Calculated properties

- Ca3YSb3 (R3c): r²SCAN+rVV10 D_calc 4.63 g/cm³, atomisation energy per atom 4.07 eV/atom
- C15 CaIr2 (Fd-3m): DFT-PBE D_calc 12.96 g/cm³, ΔE vs. competing phases 25 meV/atom, atomisation energy per atom 5.98 eV/atom, total DOS at the Fermi energy 1.15 per eV per atom